D019 WCo3 (space group P63/mmc), V substituting for Co, 1 in 18 | HSE06 (remark: doubtful) | net spin moment of the cell 16.91 μB
tetragonal VMoNi8 (space group P4/m, No. 83) | HSE06 | longitudinal speed of sound in a polycrystal 6.178 km/s | transverse speed of sound in a polycrystal 3.087 km/s | elastic Debye temperature 463.8 K
tetragonal YCuP (space group I4_1md, No. 109) | MACE-MPA-0 (machine-learned potential) | formation energy -1.00 eV per atom
monoclinic ordered Sc0.75Ga0.25N (space group C2/m, No. 12), (010) slab, slab thickness = 7.8 Å | HSE12+SOC | electron affinity 2.11 eV
hexagonal LaAgSb (space group P6_3/mmc, No. 194), substitutional bismuth on the antimony site, 1 out of 12 | PET-MAD-S 1.6 (machine-learned potential) | substitution energy 0.41 eV
monoclinic Ca3Pd2Au7 (space group C2/m, No. 12), (100) slab, slab thickness = 4.5 Å | PBEsol | surface energy 1.02 J/m²
1T-tantalum disulfide, substitutional gallium on the tantalum site, 1 out of 9 | HSE06+D3(BJ) | substitution energy 2.06 eV
monoclinic CaCu4In8 (space group C2/m, No. 12) | r2SCAN+SOC | density of states within about 0.4 eV of the Fermi level 0.312 states/eV per atom